DFT results

PBEsol run on Au3Sb2 in Ibam, point defect Ga_Sb, site fraction 1/12 finished: ΔE_sub = -0.3 eV
PBEsol run on Al4CoCu2Ru in P4mm, point defect Cd_Al (next to 6 Al, 4 Co and 4 Cu), site fraction 1/16 finished: ΔE_sub = 1.5 eV
PET-OMat-S (machine-learned potential) run on V3RuNi3Si5 in R3m, Ta substituting for V (site 2 of 3), 1 in 9 finished: ΔE_sub = 0.0 eV
PBEsol run on Ag2BaS2Se2Sn in C2, point defect I_Se, site fraction 1/8 finished: ΔE_sub = 0.6 eV
r²SCAN run on ScZn2 in P-62m, Ti substituting for Sc, 1 in 9 finished: ΔE_sub = 0.7 eV
PBEsol run on In3Pd2 in P-3m1, point defect Fe_Pd, site fraction 1/12 finished: ΔE_sub = 1.8 eV
MACE-MPA-0+D3(BJ) (machine-learned potential) run on In4Ga2Te3Se3 in P3m1, Bi substituting for Te (site 3 of 3), 1 in 9 finished: ΔE_sub = 1.0 eV
PET-MAD-S 1.6 (machine-learned potential) run on B2 PdCu in Pm-3m, Bi substituting for Pd, 1 in 16 finished: ΔE_sub = 0.9 eV
PBEsol run on AlInNi2Pd2Ti2 in P-4m2, point defect Fe_Pd, site fraction 1/8 finished: ΔE_sub = 0.6 eV
PBEsol run on S6Sn3Te2Zr in Cm, point defect P_S (site 2 of 4), site fraction 1/12 finished: ΔE_sub = 1.5 eV
mBEEF run on O11SrTa4 in P6322, point defect Hf_Ta (site 2 of 2), site fraction 1/8 (remark: doubtful: it includes the strain energy of another functional's geometry) finished: ΔE_sub = 0.3 eV
rMS-RPBEl run on YSi2 in P6/mmm, Sb substituting for Si, 1 in 24 (remark: doubtful: it includes the strain energy of another functional's geometry) finished: ΔE_sub = 1.1 eV